Computed values

When (3-aminopropyl)triethoxysilane adsorbed on a-SiO2 (4.1 OH/nm²) (1.45 nm² periodic slab, gas held at 10 Pa) is calculated with transition-state theory on r²SCAN+rVV10 (remark: not checked against measurements; one patch of a glass that a learned potential made; the slab has a lower form), the log10 of the equilibrium fractional coverage by the intact molecule, ignoring reactions (250 °C) is -1.5.